LAK on r²SCAN geometries gives a Zn atom (bonded to 4 O at 1.91 to 2.05 Å) in amorphous InGaZnO₄ (quenched sample no. 6, free of defects) (remark: such values missed their lab check; a learned potential made the glass) a ⁶⁷Zn C_Q of 48.6 MHz. DFT-r2SCAN gives a Zn atom (bonded to 4 O; 2.35 Å from the defect) at interstitial H (charge +1; as a hydroxyl; nearest metals Zn at 2.4 Å, Ga at 2.4 Å, In at 2.4 Å, Ga at 2.8 Å and In at 2.8 Å) in amorphous In-Ga-Zn oxide (In:Ga:Zn = 1:2:1) (remark: such values missed their lab check; a learned potential made the glass) a ⁶⁷Zn C_Q of -24.4 MHz and an EFG asymmetry parameter η of 0.52. DFT-r2SCAN predicts that a Zn atom (bonded to 4 O; 3.85 Å from the defect) at an O vacancy (charge 0; the missing O was bonded to 1 Ga and 2 Zn; nearest metals Ga at 1.6 Å, Zn at 1.6 Å, Zn at 1.7 Å, Zn at 3.2 Å and Ga at 3.3 Å) in amorphous gallium zinc oxide with an atomic Ga:Zn ratio of 1:5 (remark: such values missed their lab check; a learned potential made the glass) has a ⁶⁷Zn C_Q of -17.5 MHz and an EFG asymmetry parameter η of 0.33. DFT-r2SCAN gives a Zn atom (bonded to 4 O; 3.92 Å from the defect) at an O vacancy holding one H (charge -1; as H on metal; the missing O was bonded to 3 In and 1 Zn; nearest metals Zn at 1.8 Å, In at 2.2 Å, In at 2.7 Å, In at 2.8 Å and In at 3.4 Å) in amorphous multicomponent oxide with In, Ga and Zn cations in a mole ratio of 2:1:1 (remark: such values missed their lab check; a learned potential made the glass; it may ionize in a larger cell; metals trap two of the electrons, and in HSE06 such forms are almost never as stable as charge +1) a ⁶⁷Zn C_Q of 13.4 MHz and an EFG asymmetry parameter η of 0.43. HSE06 on r²SCAN geometries gives a Zn atom (bonded to 4 O; to 5 O without the defect; 2.37 Å from the defect) at an O vacancy (charge 0; the missing O was bonded to 1 In, 1 Ga and 1 Zn; nearest metals Ga at 1.4 Å, In at 1.8 Å, Zn at 2.4 Å, Zn at 3.2 Å and Zn at 3.3 Å) in amorphous multicomponent oxide with In, Ga and Zn cations in a mole ratio of 1:1:2 (remark: such values missed their lab check; a learned potential made the glass) a ⁶⁷Zn C_Q of 31.0 MHz. LAK on r²SCAN geometries predicts that a Zn atom (bonded to 4 O at 1.92 to 2.05 Å) in amorphous multicomponent oxide with In, Ga and Zn cations in a mole ratio of 2:2:1 (quenched sample no. 7, free of defects) (remark: such values missed their lab check; a learned potential made the glass; the sign means little, as η is near 1) has a ⁶⁷Zn C_Q of -21.7 MHz. DFT-r2SCAN predicts that a Zn atom (bonded to 4 O; 2.60 Å from the defect) at interstitial H (charge -1; as a hydroxyl; nearest metals Zn at 2.6 Å, In at 2.7 Å, In at 2.8 Å, Zn at 2.9 Å and Zn at 2.9 Å) in amorphous indium zinc oxide with an atomic In:Zn ratio of 1:3 (remark: such values missed their lab check; a learned potential made the glass; it may ionize in a larger cell; metals trap two of the electrons, and in HSE06 such forms are almost never as stable as charge +1) has a ⁶⁷Zn C_Q of 10.1 MHz and an EFG asymmetry parameter η of 0.14. DFT-r2SCAN gives a Zn atom (bonded to 4 O; 3.46 Å from the defect) at an O vacancy holding one H (charge -1; as H on metal; the missing O was bonded to 2 Ga and 1 Zn; nearest metals Ga at 1.9 Å, Zn at 1.9 Å, Ga at 2.4 Å, Zn at 3.2 Å and Ga at 3.3 Å) in amorphous gallium zinc oxide with an atomic Ga:Zn ratio of 1:1 (remark: such values missed their lab check; a learned potential made the glass; metals trap two of the electrons, and in HSE06 such forms are almost never as stable as charge +1) a ⁶⁷Zn C_Q of -13.9 MHz and an EFG asymmetry parameter η of 0.70. HSE06 on r²SCAN geometries predicts that a Zn atom (bonded to 4 O; 3.70 Å from the defect) at interstitial H (charge +1; as a hydroxyl; nearest metals Ga at 2.3 Å, Zn at 2.7 Å, In at 2.7 Å, Ga at 2.9 Å and In at 2.9 Å) in amorphous multicomponent oxide with In, Ga and Zn cations in a mole ratio of 1:3:2 (remark: such values missed their lab check; a learned potential made the glass; the sign means little, as η is near 1) has a ⁶⁷Zn C_Q of 22.3 MHz. LAK on r²SCAN geometries gives a Zn atom (bonded to 4 O; 3.50 Å from the defect) at an O vacancy holding one H (charge -1; as H on metal; the missing O was bonded to 1 In, 1 Ga and 1 Zn; nearest metals Ga at 2.1 Å, Zn at 2.3 Å, Zn at 3.1 Å, In at 3.4 Å and Zn at 3.5 Å) in amorphous multicomponent oxide with In, Ga and Zn cations in a mole ratio of 1:3:6 (remark: such values missed their lab check; a learned potential made the glass; it may ionize in a larger cell; metals trap two of the electrons, and in HSE06 such forms are almost never as stable as charge +1) a ⁶⁷Zn C_Q of 21.1 MHz. DFT-r2SCAN gives a Zn atom (bonded to 4 O; 3.33 Å from the defect) at an O vacancy holding one H (charge -1; as H on metal; the missing O was bonded to 1 Ga and 3 Zn; nearest metals Zn at 1.5 Å, Zn at 1.6 Å, Zn at 1.8 Å, Zn at 2.0 Å and Zn at 3.3 Å) in amorphous Ga-Zn oxide (Ga:Zn = 1:2) (remark: such values missed their lab check; a learned potential made the glass; metals trap two of the electrons, and in HSE06 such forms are almost never as stable as charge +1) a ⁶⁷Zn C_Q of 12.3 MHz and an EFG asymmetry parameter η of 0.69. LAK on r²SCAN geometries gives a Zn atom (bonded to 4 O at 1.95 to 2.05 Å) in amorphous indium zinc oxide with an atomic In:Zn ratio of 1:2 (quenched sample no. 1, free of defects) (remark: such values missed their lab check; a learned potential made the glass) a ⁶⁷Zn C_Q of 19.6 MHz. LAK on r²SCAN geometries gives a Zn atom (bonded to 5 O; 3.75 Å from the defect) at interstitial H (charge -1; as a hydroxyl; nearest metals In at 2.4 Å, In at 2.5 Å, Ga at 2.6 Å, Zn at 2.7 Å and Zn at 2.8 Å) in amorphous multicomponent oxide with In, Ga and Zn cations in a mole ratio of 3:1:2 (remark: such values missed their lab check; a learned potential made the glass; metals trap two of the electrons, and in HSE06 such forms are almost never as stable as charge +1; the sign means little, as η is near 1) a ⁶⁷Zn C_Q of 6.5 MHz. DFT-r2SCAN predicts that a Zn atom (bonded to 4 O at 1.88 to 2.27 Å) in amorphous multicomponent oxide with In, Ga and Zn cations in a mole ratio of 5:1:3 (quenched sample no. 2, free of defects) (remark: such values missed their lab check; a learned potential made the glass) has a ⁶⁷Zn C_Q of 41.7 MHz and an EFG asymmetry parameter η of 0.64. LAK on r²SCAN geometries gives a Zn atom (bonded to 4 O; 3.38 Å from the defect) at an O vacancy holding one H (charge +1; as H on metal; the missing O was bonded to 2 In, 1 Ga and 1 Zn; nearest metals In at 2.1 Å, In at 2.3 Å, Ga at 2.3 Å, Zn at 3.0 Å and Zn at 3.4 Å) in amorphous In-Ga-Zn oxide (In:Ga:Zn = 2:1:3) (remark: such values missed their lab check; a learned potential made the glass) a ⁶⁷Zn C_Q of 21.8 MHz. HSE06 on r²SCAN geometries gives a Zn atom (bonded to 5 O at 1.96 to 2.19 Å) in amorphous multicomponent oxide with In, Ga and Zn cations in a mole ratio of 5:1:6 (quenched sample no. 2, free of defects) (remark: such values missed their lab check; a learned potential made the glass) a ⁶⁷Zn C_Q of -19.4 MHz. DFT-r2SCAN gives a Zn atom (bonded to 5 O; 2.86 Å from the defect) at interstitial H (charge -1; as a hydroxyl; nearest metals Zn at 2.5 Å, Zn at 2.6 Å, In at 2.7 Å, In at 2.8 Å and Zn at 2.9 Å) in amorphous multicomponent oxide with In, Ga and Zn cations in a mole ratio of 1:1:4 (remark: such values missed their lab check; a learned potential made the glass; it may ionize in a larger cell; metals trap two of the electrons, and in HSE06 such forms are almost never as stable as charge +1) a ⁶⁷Zn C_Q of -10.0 MHz and an EFG asymmetry parameter η of 0.48.